Simulation summary

Compound & Space group & Case & Theory & Remark & Result & expt. \\
\hline
Mg1 O2 Pb1 (100) surface & P4/nmm, No. 129 & thickness t = 6.0 Å & GGA-PBEsol & - & electron affinity 3.1 eV & - \\
alpha-Sn & - & - & DFT-LDA & - & density of states within about 0.4 eV of the Fermi level 0.053 states/eV per atom; shear modulus (Hill average) 27.72 GPa; Young's modulus (Hill average) 69.18 GPa; elastic constant C11 72.32 GPa; elastic constant C12 32.39 GPa; elastic constant C44 34.54 GPa & C11 = 69 GPa (semiconducting form), C12 = 29.3 GPa (semiconducting form), C44 = 36.2 GPa (gray tin, 300 K); Sn (I41/amd): Young's modulus = 49.9 GPa (cast); Sn (body-centred tetragonal, I41/amd): shear modulus = 19 GPa \\
Ca1 Cd1 O8 S2 (010) surface & Amm2, No. 38 & thickness t = 10.4 Å & revPBE+D3(BJ) & doubtful: it includes the strain energy of another functional's geometry & surface energy 0.4 J/m2 & - \\
CaMgSi2O6 & R-3 & - & GGA-PBEsol & - & formation energy -2.9 eV/atom & CaMgSi2O6 (diopside, C2/c): formation enthalpy = -765.4 kcal/mol, or -3.319 eV/atom (298 K) \\
Ag1 Al5 & P2/m, No. 10 & - & DFT-LDA & - & density of states within about 0.4 eV of the Fermi level 0.358 states/eV per atom & - \\
Cu1 Se2 Tl1 (110) surface & I-42d, No. 122 & thickness t = 8.3 Å & SCAN & - & computed smallest direct gap 0.251 eV & - \\
Ge2 N4 Sn1 (010) surface & P21/m, No. 11 & thickness t = 4.8 Å & HSE06@PBE & - & ionization energy 6.7 eV & - \\
CdSnAs2 & R-3m & (11-20) surface, 4.0 Å film & DFT-LDA & - & surface energy 0.6 J/m2 & - \\